Calculated properties

Within r2SCAN+rVV10, the (100) Zr₂Te surface (C2/m) (top layer Te, then Zr) is found to have a γ_surf of 1.04 J m-2.

the (112) YSc₂Zn surface (Immm) (top layer Sc, then YZn) was studied in r²SCAN, where its γ_surf equals 1.21 J m-2.